Calculated properties

crystal	symmetry	theory	bulk modulus [GPa]
AlI4Na	I-4, no. 82	r2SCAN+rVV10	7
orthorhombic AsCa3N	-	r²SCAN	65
RbCaI3	R-3	r2SCAN+rVV10	13
URe3C	Pm-3m	r²SCAN	304
NaLiBeI4	I-4	r2SCAN+rVV10	13
tetragonal Ge2Lu2O7	-	r²SCAN	157
In2NaRh	Cmcm, no. 63	r²SCAN	56
CsO6ScSn2	Immm, no. 71	r2SCAN+rVV10	66